Calculated properties

compound, symmetry, case, functional, remark, result, observed
TiNb5Co16Al2, "Fmmm, orthorhombic", -, DFT-PBEsol, "doubtful: the average over energy may be far from the value at the Fermi level itself, and can even change the other way", density of states within about 0.4 eV of the Fermi level 0.850 states/eV per atom, -
NbMo, -, "(110)-oriented slab, roughly 9 Å in thickness, outermost Nb sites occupied by W", DFT-HSE06, -, work function 4.6 eV, -
ScGeTe3, P21/m, "sheet, 1 layer", DFT-HSE06, -, work function 5.5 eV, -
Ta5VSn2, "P-4m2, tetragonal", "In atom occupying a Sn lattice site, 1 out of 8", DFT-HSE06, -, density of states within about 0.4 eV of the Fermi level 0.852 states/eV per atom, -
Sr2Cu4AlGe3, "C222, orthorhombic", "Li atom occupying a Cu lattice site (site 3 of 3), 1 out of 12", DFT-r2SCAN, -, density of states within about 0.4 eV of the Fermi level 0.407 states/eV per atom, -
Zr4AuAg, "P4/mmm, tetragonal", -, DFT-PBEsol, -, volume 21 Å³ per atom, -
wolframite-type MgWO4, -, "Rh atom occupying a W lattice site, 1 out of 8", DFT-r2SCAN, doubtful, computed widest gap near the Fermi level 1.708 eV, "undoped MgWO4 (wolframite, P2/c): band gap = 4.06 eV (direct, optical absorption)"
Nb6WPd, "I4/mmm, tetragonal", -, MACE-MPA-0 (machine-learned potential), -, lowest optical phonon at the zone centre (negative if imaginary) 110.2 cm⁻¹, -
Cs4RuO4, "C2/m, monoclinic", -, DFT-PBEsol, doubtful: the gap is so narrow that the bands may be inverted, mean electron effective mass 3.01 electron masses, -
Ta2Nb2W5, "Immm, orthorhombic", -, DFT-r2SCAN, -, formation energy -0.1 eV per atom, -
MgAu6Zn5(001) surface, "Immm, orthorhombic", d_slab = 19.7 Å, DFT-PBEsol, -, surface energy 1.0 J/m², -
RuFeIrSi, F-43m, "Au substituting for Ru, 12.5% Au", TM, -, density of states within about 0.4 eV of the Fermi level 0.714 states/eV per atom; spin polarisation near the Fermi level -57.16 %; net spin moment of the cell 32.64 μB; largest spin moment on one atom 3.030 μB, -
Ca3Pd2Ga3Ge, P31m, "neutral Ga vacancy, 27-atom cell, from the pure elements", MACE-MPA-0 (machine-learned potential), -, formation energy 1.0 eV, -
Sc2Hf3ZrAl6, "Imm2, orthorhombic", -, PET-OMAD-S (machine-learned potential), -, bulk modulus 95 GPa, -
La2C2N4O, "C2/c, monoclinic", "Br atom occupying an O lattice site, 1 out of 6", SevenNet-0+D3(BJ) (machine-learned potential), -, substitution energy 3.2 eV, -
L12 Pt3Al, -, -, DFT-PBEsol, -, Poisson's ratio (Hill average) 0.315; longitudinal speed of sound in a polycrystal 4.765 km/s; transverse speed of sound in a polycrystal 2.474 km/s; elastic Debye temperature 337.9 K, -
YPd6Sb, P4/mmm, "Pb substituting for Sb, 1 in 4", optPBE-vdW, -, density of states within about 0.4 eV of the Fermi level 0.428 states/eV per atom, -
AgSn2Sb(11-20) surface, "R-3m, rhombohedral", d_slab = 8.4 Å, DFT-r2SCAN, doubtful, density of states within about 0.2 eV of the Fermi level 0.463 states/eV per atom, -
L12 TiPd3, -, -, DFT-PBEsol, -, density of states within about 0.4 eV of the Fermi level 0.842 states/eV per atom, -
2H-SnS2, "P-3m1, trigonal", "atomically thin sheet, 2 monolayers", PBEsol+D3(BJ), -, mean electron effective mass 0.38 electron masses, -
CdZnSSe, "R3m, rhombohedral", "neutral Zn monovacancy (site 2 of 4), 48-atom supercell, referenced to the pure elements", r2SCAN+D3(BJ), -, formation energy 4.2 eV, -
Ag2SnSe3, Fdd2, -, DFT-PBEsol, -, volume 27 Å³ per atom, -
Pt2Cu3Al4, "P2/m, monoclinic", "Pd atom occupying a Cu lattice site (next to 5 Al, 2 Cu and 3 Pt), 1 out of 12", DFT-PBEsol, -, density of states within about 0.4 eV of the Fermi level 0.341 states/eV per atom, -
Y2PtAl, "P4/mmm, tetragonal", "neutral Al monovacancy, simulation box of 32 atoms", r2SCAN+SOC, -, density of states within about 0.4 eV of the Fermi level 0.478 states/eV per atom, -